DFT results

formula  symmetry  theory  mass per unit volume [g/cc]  E_hull (compound itself excluded from the hull) [meV per atom]  electronic DOS g(EF) [per eV per atom]
HfMn4Mo  F-43m  DFT-PBEsol  10.75  55  1.46